Calculated properties

A surface Si atom (bonded to O and 2 C, and to O of the adsorbate; 1.3 Å below the adsorbate-free surface's top heavy atom) beside reacted acetic acid (turned into C3H7O2 (with CH3 from the slab, on Si)) on amorphous SiO2 with 2.1 OSiMe3 and 2.1 OH per nm² (coverage 0.69 per nm²) was studied in r2SCAN on r2SCAN+rVV10 geometries (remark: one small patch, and a learned potential made the glass; the surface is metastable, as it has a lower form; other products may be lower), where its Bader charge of Si (ground state) equals 3.01 e and its Bader charge of Si (with the core hole, counting its charge) equals 2.59 e.

A surface Si atom (bonded to O and 2 Si, and to F of the adsorbate; 1.3 Å below the adsorbate-free surface's top heavy atom) beside reacted NF3 (split into N (on Si) and 3 × F (on Si)) on Si(100)-(2×1) with one OH and one H coadsorbed on each dimer in a non-alternating arrangement along the row (surface concentration Γ = 0.85 nm⁻²) was studied in r2SCAN on r2SCAN+rVV10 geometries (remark: other products may be lower), where its Bader charge of Si (ground state) equals 1.13 e and its Bader charge of Si (with the core hole, counting its charge) equals 0.75 e.

Within r2SCAN on r2SCAN+rVV10 geometries, a Si atom (bonded to 4 F, and to N of the surface) of intact adsorbed SiF4 on amorphous Si3N4 (NH2: 4.3 nm⁻², NH: 4.3 nm⁻²) (surface concentration Γ = 0.86 nm⁻²) (remark: one small patch, and a learned potential made the glass; the surface is metastable, as it has a lower form; at best metastable, as a reacted form is lower) is found to have a Bader charge of Si (ground state) of 3.25 e, a Bader charge of Si (with the core hole, counting its charge) of 3.46 e and an adsorbate's gain of Bader electrons with the core hole (which overstates the charge transfer) of 0.31.

Within DFT-r2SCAN, a carbon divacancy (V(C)–V(C)) in 4H-silicon carbide [P6_3mc] (4H polytype, charge 0, on the C site with 4 Si at 1.89 Å, atom: Si with 2 C at 2.14 to 2.18 Å and 3 Si at 2.32 to 2.43 Å, 1.1 Å from the defect) (remark: the vacancy's electrons may be shared out unevenly) is found to have a Bader charge of Si (ground state) of 1.19 e and a change in the Bader charge of Si (from the perfect crystal) of -1.54 e.

A surface Si atom (bonded to H, 4 Ni and Si; 0.1 Å above the adsorbate-free surface's top heavy atom) beside reacted SiH4 (split into SiH3 (on Ni and Si) and H (on Si)) on bare Pnma-NiSi(010) (shortest cell edge along b) (surface concentration Γ = 0.89 nm⁻²) was studied in r2SCAN on r2SCAN+rVV10 geometries (remark: the thin slab distorts; the surface is metastable, as it has a lower form; other products may be lower), where its Bader charge of Si (ground state) equals 0.84 e and its Bader charge of Si (with the core hole, counting its charge) equals -0.07 e.